At the PBEsol level, ScTaO4 (scandium tantalate) (#7) (at a pressure of 12 GPa) shows a longest distance from Sc to its first shell of neighbours of 2.175 Å and a change in volume of -6.470 %.

At the PBE level, Sc5AlN6 (C2/m) (+1% uniaxial strain along [100]) shows a longest distance from Sc to its first shell of neighbours of 2.319 Å and a mean transverse strain of -0.211 %.

At the PBEsol level, Sc3AlN4 (C2/m) (-0.8% biaxial strain in the (001) plane) shows a longest distance from Sc to its first shell of neighbours of 2.247 Å and a strain normal to the (001) plane of 0.497 %.

According to r2SCAN, YSc4N5 (#71) has a longest distance from Sc to its first shell of neighbours of 2.333 Å.